Computed values

## polar Pca2₁ phase of HfO$_2$ with 3.12 cat.% Y and 3.12 cat.% Nb, fully relaxed, one Hf$_{30}$YNbO$_{64}$ SQS, uniform shift-across (SA) switching path through Pbcm, O passing through the cation planes
r²SCAN+rVV10 results
transition-state volume per cation: 32.41 Å^3
theoretical energy band gap (at the transition state): 3.7 eV

## clean monoclinic HfO$_2$($\bar{1}$11), ordered monolayer of the sulfonic acid C12H26O3S (R-SO3H → RSO3* + H*, R = dodecyl, H* on a surface anion), Γ = 4.58 molecules nm⁻², 2/cell
rev-vdW-DF2 results
remark: this kind of calculation missed its lab check
coating thickness t (highest atom of the surface before coating to highest atom of the monolayer, H ignored): 14.5 angstrom

## cleavage of the Si–Si bond in the Si cluster model SiH$_2$(OH)-SiH$_2$SiH$_3$ by aqueous F⁻, 3 added explicit waters, c(etchant) = 1 mol/L, along the associative path
ωB97M-V/SMD//B3LYP-D4 results
remark: this method missed its lab check
E$_{elec}$(PC) rel. to isolated reactants: -126.6 kJ mol⁻¹

## Sc(CH3NC(CH3)NCH2) adsorbed on Sc/Si-terminated ScSi(010) (axes c < a < b)
r²SCAN+rVV10//rev-vdW-DF2 results
remark: the same calculation in rev-vdW-DF2 missed its lab check
formation energy relative to Sc(s), CH$_4$(g), NH$_3$(g) and H$_2$(g): 3.35 eV

## Al2O3 on Si(001), O atom (bonded to 1 Si at 1.66 Å and 2 Al at 1.93 to 1.97 Å; 0.9 Å into the amorphous Al2O3 from the interface) in a stack
PBEsol ΔSCF on HSE06 geometries results
remark: atoms' shifts narrowly missed their lab check; one small model of the interface
oxygen 1s binding energy minus its average over the interior of the amorphous Al$_2$O$_3$ layer: -0.33 eV
initial-state O 1s core-level shift with respect to the average line position inside the a-Al$_2$O$_3$: 0.53 eV
total minus initial-state O 1s core-level shift (both relative to the mean line inside the amorphous Al$_2$O$_3$): -0.86 eV

## bare Pd(111) following hydrogen adsorption, 15.3 × 10¹⁴ cm⁻² H added, reaction 1/2 H2(g) → H(surface), 0.79 nm² supercell
rev-vdW-DF2//r²SCAN+rVV10 results
remark: r2SCAN+rVV10 missed its lab check; its electronic state is in doubt; r2SCAN+rVV10's magnetism here may be an artefact
avg. reaction energy, zero to current coverage: -0.48 eV
average reaction energy from 11.5 per nm² to this coverage: -0.41 eV

## [Hf(C$_2$H$_5$NO$_2$)(OH)$_2$(H$_2$O)$_3$]²⁺ in aqueous solution, distorted pentagonal bipyramidal, singlet, ligand bound by 2 carboxyl O, protonated at amine N; ligand, in any protonation state: glycinate
ωB97M-V/SMD//B3LYP-D4 with no outer waters results
min. Wiberg BO for Hf–O(carboxyl): 0.30
greatest Wiberg BO of any Hf–O(carboxy) bond: 0.32
lowest Hf–OH Wiberg bond index: 0.86
greatest Wiberg bond index from Hf to a hydroxido ligand: 1.05
lowest Hf–H2O bond order (Wiberg): 0.32
highest Wiberg bond index (WBI) between Hf and a coordinated water molecule: 0.39

## tetragonal (P4mm) BaTiO$_3$(001) sandwiched between RuO$_2$-terminated SrRuO$_3$(001) electrodes under short-circuit conditions, 17 cation planes thick, ending in BaO, cubic perovskite SrRuO3 strained to fit the film, abrupt single-domain model, with Sr in place of all the outermost cations at its top interface, polarized away from the top interface
RPBE on r²SCAN+rVV10 geometries results
remark: not checked against measurements; sensitive to spin; a band edge may be pinned at the Fermi level
out-of-plane internal field E$_{int}$ in the film (positive if parallel to the polarization): -2.3 MV/cm

## single gas-phase pair of neutral Li and Au atoms, interaction energy as a fraction of the bare internuclear repulsion, lowest state identified
scalar-relativistic r²SCAN results
remark: not checked against measurements
screening function at an interatomic distance of 0.125 Å: 0.358
screening function at an interatomic distance of 0.15 Å: 0.305
screening function at an interatomic distance of 0.2 Å: 0.225
screening function at an interatomic distance of 0.25 Å: 0.172
screening function at an interatomic distance of 0.3 Å: 0.136
screening function at an interatomic distance of 0.35 Å: 0.109

## gas-phase ion-pair formation e⁻ + GeCl(NMe2) → GeCl⁺ + NMe2⁻ + e⁻
PBE0-D3(BJ)//ωB97X-D3(BJ) results
remark: not checked against measurements
0 K thermochemical limit for the reaction: 10.24 eV

## TiN (100), bare, reaction Ru(tmm)(CO)3 → Ru(tmm)(CO)2* + CO* (Ru(tmm)(CO)3 = tricarbonyl(trimethylenemethane)ruthenium) at a full inhibitor layer of CF3COOH (bound by CF3COOH → C2O2F3* + ½ H2; 5.6 per nm²), A = 1.78 nm², P = 10 Pa
transition-state theory on rev-vdW-DF2//r²SCAN+rVV10 results
remark: not checked against measurements; from a constrained structure, not a true saddle; its electronic state is in doubt; with estimated vibrations
k$_B$ T² d ln k/dT for the reaction from the adsorbed state at 250 °C: 6.08 eV
log10 of the rate constant from the adsorbed state in s⁻¹ at 250 °C: -47.3

## prereaction complex for gas-phase formation of RhHClI(CO) from RhCl(CO) and HI by oxidative addition (OA), triplet multiplicity
PW6B95-D3(BJ)//ωB97X-D3(BJ) results
remark: not checked against measurements
298 K enthalpy referenced to the isolated reactants: -47.7 kJ mol⁻¹

## Al(N(CH$_3$)$_2$)I2(ads) on Al$_3$Ti(110) with outermost Al layer
rev-vdW-DF2 results
shortest interfacial Al–Ti bond, adsorbate Al to surface Ti: 2.74 angstrom
shortest Al(adsorbate)–Al(surface) bond length: 2.80 angstrom
shortest interfacial N–Al bond, adsorbate N to surface Al: 2.02 angstrom
shortest interfacial I–Al bond, adsorbate I to surface Al: 2.78 angstrom
intramolecular Al–N bond length of the adsorbed species: 2.00 angstrom
intramolecular C–N bond length of the adsorbed species: 1.48 angstrom

## bond scission of adsorbed SiH$_3$OH that gives SiH$_2$OH* and H* on molybdenum (321)
rev-vdW-DF2 results
remark: it probably has a faster way to split
silicon-hydrogen distance in the activated complex (bond being broken): 2.01 angstrom
abs(ν$_{imag}$) at the TS, rigid slab: 519 1/cm
Bader charge on the adsorbate in the transition state (net): -0.73 e
ZPE correction to the forward barrier: -0.11 eV

## Ti(C$_6$H$_6$)$_2$ on Si-terminated TiSi(210) (b < c < a setting)
r²SCAN+rVV10//rev-vdW-DF2 results
remark: the same calculation in rev-vdW-DF2 missed its lab check on binding energies
G$_{ads}$ (harmonic), 10 Pa, 200 °C: 0.18 eV
G$_{ads}$ (harmonic), 10 Pa, 300 °C: 0.43 eV
G$_{ads}$ (harmonic), 10 Pa, 400 °C: 0.68 eV

## amorphous Si$_3$N$_4$ surface with 4.3 NH$_2$ nm⁻² and 4.3 NH nm⁻², 3-hexyne adsorbed, surface cell area 1.16 nm²
transition-state theory on HSE06-D3(BJ)//r²SCAN+rVV10 results
remark: not checked against measurements; one patch of a glass that a learned potential made; the slab has a lower form
Arrhenius activation energy for molecular desorption (250 °C): 0.72 eV
decadic logarithm of the molecular desorption rate constant in s⁻¹ at 150 °C: 8.3
decadic logarithm of the molecular desorption rate constant in s⁻¹ at 250 °C: 9.9
decadic logarithm of the molecular desorption rate constant in s⁻¹ at 350 °C: 11.0
decadic logarithm of the molecular desorption rate constant in s⁻¹ at 450 °C: 11.8